Computed values

With HSE06 on r2SCAN geometries, we obtain for a Zn atom (bonded to 4 O at 1.87 to 2.10 Å) in amorphous InGaZnO4 of low density (4.75 g/cm³) (defect-free, quenched sample 3) (remark: such values missed their lab check; a learned potential made the glass) a quadrupole coupling C_Q of ⁶⁷Zn of -33.6 MHz.